Simulation summary

compound & symmetry & case & functional & remark & result \\
\hline
Hf9 Li1 Mg2 N12 & P$\bar{3}$m1, #164 & - & r2SCAN & - & calculated VBM–CBM gap 0.0 eV \\
Au2 Cu1 Ti3 (100) & Pmma, #51 & - & r2SCAN & - & surface energy 1.7 J/m² \\
chalcopyrite LiAlTe$_2$ & - & neutral Li monovacancy (V$_{Li}$) & r2SCAN+rVV10 & - & total magnetic moment change ΔM upon vacancy formation 0.88 μB \\
Co1 Si4 & P3$_1$21, #152 & - & r2SCAN & - & shear modulus 81 GPa; elastic modulus (E) 202 GPa \\
Be3TeSe2 & Imm2 & Li on Be's site & the study of a defect (r2SCAN+rVV10, against HSE06's band edges, with one trapped carrier's self-interaction removed) & - & ΔH$_f$ of the defect at E$_F$ = E$_{VBM}$ + E$_g$/2 in its most favorable growth limit 0.17 eV \\
Au2 Hf2 Os2 Ti1 & I4/mmm, #139 & - & r2SCAN & - & shear modulus 72 GPa; elastic modulus (E) 191 GPa \\
Mo4 O7 & P$\bar{1}$, #2 & - & r2SCAN & - & shear modulus 135 GPa; elastic modulus (E) 342 GPa \\
V2AsSe & P21/m & - & PBEsol & - & net magnetic moment μ 0.0 μB per atom \\
Ba3 Nb2 O12 Sr1 Zr2 & P$\bar{3}$, #147 & - & r2SCAN & - & net magnetic moment μ 0.0 μB per atom \\
Al1 Fe2 H1 Ru2 Si1 Ti2 (010) & Pmmm, #47 & - & r2SCAN & - & surface energy 1.9 J/m² \\
O11 Ru4 Sr4 & Pm, #6 & - & r2SCAN & - & net magnetic moment μ 0.4 μB per atom \\
Cd2 Cu1 Ga1 S4 & Cm, #8 & - & the study of doping limits (r2SCAN, against HSE06's band edges) & - & CBM energy minus n-type Fermi-level pinning energy 0.41 eV; p-type doping limit relative to the valence band maximum 0.23 eV \\
La1 Pd6 Sn1 & Fm$\bar{3}$m, #225 & - & LDA & - & shear modulus 60 GPa; elastic modulus (E) 160 GPa \\
Bi1 I1 Sr2 & R$\bar{3}$m, #166 & - & r2SCAN+rVV10 & - & volume 40 Å^3/atom \\
Nb5 O15 V1 & P$\bar{1}$, #2 & - & r2SCAN & - & volume 12 Å^3/atom \\
F6 Hg2 Mg2 O1 & Fd$\bar{3}$m, #227 & - & r2SCAN & - & formation enthalpy -2.7 eV/atom \\
Cu2 Hg2 Nb1 (001) & I4/mmm, #139 & slab: large & r2SCAN & - & meta-GGA (r2SCAN) adsorption energy for *H 0.50 eV \\
O6 Rh3 Sr1 & P2$_1$/m, #11 & - & r2SCAN & the magnetic order is undecided & highest magnetic moment on any atom 0.18 μB; magnetization 0.00 T; magnitude of the spin polarisation of the Fermi-level density of states 0.00 %; energy change from FM to the most stable non-FM ordering 0.0 meV per magnetic atom \\
Mg3Nb6O11 & P-3m1 & - & r2SCAN & - & ρ 5.66 g/cm³; decomposition energy (negative if stable) -18 meV atom⁻¹; energy of cohesion 6.43 eV/atom \\
Cd5 Cl1 H1 O1 S5 Zn1 (001) & Pm, #6 & - & HSE06, as a correction to r2SCAN+rVV10 & - & ionisation energy calculated with HSE06 7.65 eV; depth of the HSE06 conduction band edge below the vacuum level at the most stable surface 5.20 eV \\
Co1 Ga2 Rh1 & Fm$\bar{3}$m, #225 & ion: H, by: interstitial, directions: 1 & r2SCAN (on a learned potential's structures, which DFT didn't relax again where its forces were small, with any size correction from that potential's own relaxations) & - & diffusion barrier of interstitial hydrogen along the most favourable path 0.36 eV \\
MgSeO3·3H2O & P213 & - & HSE06 & - & calculated VBM–CBM gap 6.6 eV \\
Al1 Fe4 Ir3 & Immm, #71 & - & r2SCAN & - & shear modulus 109 GPa; elastic modulus (E) 281 GPa \\
Al1 Cl8 Nb1 & Immm, #71 & - & the study of doping limits (r2SCAN+rVV10, against HSE06's band edges) & - & CBM energy minus n-type Fermi-level pinning energy -0.62 eV \\